First-principles data

Sr$_{5}$Ta$_{3}$SbO$_{15}$ (space group P3m1) was studied in GAM (remark: doubtful: it includes the strain energy of another functional's geometry), where its enthalpy of mixing ΔH$_{mix}$ from the P$\bar{3}$m1 end members Sr$_{5}$Ta$_{4}$O$_{15}$ and Sr$_{5}$Sb$_{4}$O$_{15}$ equals -1.632 meV/atom.
Within MACE-MPA-0 (machine-learned potential), Sr$_{5}$Ta$_{2}$Sb$_{2}$O$_{15}$ (space group P3m1) (remark: doubtful: the cell and its end members may not have kept one structure) is found to have an enthalpy of mixing ΔH$_{mix}$ from the P$\bar{3}$m1 end members Sr$_{5}$Ta$_{4}$O$_{15}$ and Sr$_{5}$Sb$_{4}$O$_{15}$ of -5.799 meV/atom.